Calculated properties

formula & space group & theory & direct absorption edge (α = 10 μm⁻¹) [eV] & absorption coefficient at 589 nm from direct transitions [per μm] & ideal PCE at 0.5 μm absorber thickness (direct transitions only) [%] \\
\hline
PaBiBa$_{2}$O$_{6}$ & Fm$\bar{3}$m & r2SCAN shifted to the HSE06 gap+SOC & 4.12 & 0.00 & 0.0 \\